DFT results

| Compound | System | Theory | Remark | Stable charge q between the valence and conduction band edges of a-InGa3Zn2O8 [e] |
|---|---|---|---|---|
| hydrogen interstitial near the heterointerface of an amorphous Al2O3 film on amorphous InGa3Zn2O8 | 4.1 Å inside a-Al2O3 from interface 2, coordinated by 1 O (q = +1) or 2 Al (q = -1) | r2SCAN | one site in one model; shallow levels aren't counted | 1 |
| W on Hf's site near the interface of amorphous HfO2 on amorphous InGa3Zn2O8 | 0.6 Å into the amorphous HfO2 from interface 2, at a site bonded to 6 O | r2SCAN | one site in one model; shallow levels aren't counted | 2 |